## CaHg2B6O12 (space group P-1, no. 2)
HSE results
cell volume per atom: 12.4 Å3/atom

## CdBrF (space group Pmmn)
r2SCAN+D4 results
cell volume per atom: 23.1 Å3/atom

## Mg5TaO3N3 (space group Cm, no. 8)
r2SCAN+rVV10 results
cell volume per atom: 9.8 Å3/atom

## MnBr2 (space group P-3m1)
r2SCAN+U+rVV10 results
cell volume per atom: 26.9 Å3/atom